r²SCAN gives EuMgCdAs₂ (space group P3m1, No. 156) a Mg quadrupolar coupling magnitude of 0.765 MHz, a highest pure quadrupole resonance frequency of magnesium of 0.229 MHz, an electric field gradient Vzz at Cd of 0.72 ×10²¹ V/m² and an EFG asymmetry parameter η at the Cd site of 0.00.
r²SCAN predicts that NbPt₅Zn (space group P4/mmm, No. 123) has a Zn quadrupolar coupling magnitude of 0.926 MHz and a highest pure quadrupole resonance frequency of zinc of 0.278 MHz.
r2SCAN+U gives GeVO4 (space group I41md) a V quadrupolar coupling magnitude of 6.75 MHz and a highest pure quadrupole resonance frequency of vanadium of 1.42 MHz.
r²SCAN predicts that NiSbSe (space group Pmn2₁, No. 31) has a Sb quadrupolar coupling magnitude of 372 MHz, a highest pure quadrupole resonance frequency of antimony of 111 MHz, an electric field gradient Vzz at Se of -12.9 ×10²¹ V/m² and an EFG asymmetry parameter η at the Se site of 0.93.